Computed values

Compound  Space group  Case  Functional  Electronic DOS in a window of about ±0.2 eV centered on the Fermi energy [states/eV per atom]
SnGe2  Imm2  -  r2SCAN+SOC  0.020
Ba2Au2Sn  No. 71  +1.5% biaxial strain parallel to (100)  mBEEF  0.294